L12 GaFe3, -2.25% [111] uniaxial strain
functional: DFT (PBEsol)
calculated band gap: 0.00 eV

CuO (No. 14), in the unit cell of AgO
functional: DFT (PBEsol)
calculated band gap: 0.00 eV